First-principles data

We ran GGA-PBE on Sr2BN2Br (R-3m) and found that its calculated direct gap Eg^dir is 2.88 eV.

When CuCr2TeSe2Cl (P41) is calculated with r²SCAN, the calculated direct gap Eg^dir is 0.63 eV.

When Rb2Ag2SiTe4 (Ibam) is calculated with HSE, the calculated direct gap Eg^dir is 1.74 eV.

When BaHfSiO5 (C2/c) is calculated with HSE, the calculated direct gap Eg^dir is 6.16 eV.

When KAg2VS4 (P2) is calculated with HSE, the calculated direct gap Eg^dir is 1.88 eV.

We ran GGA-PBE on TlAg3Te2 (Pm) and found that its calculated direct gap Eg^dir is 0.52 eV.

We ran HSE on CsAuF4 (P4/mbm) and found that its calculated direct gap Eg^dir is 4.82 eV.

When LiAuS (Cmcm) is calculated with HSE, the calculated direct gap Eg^dir is 2.77 eV.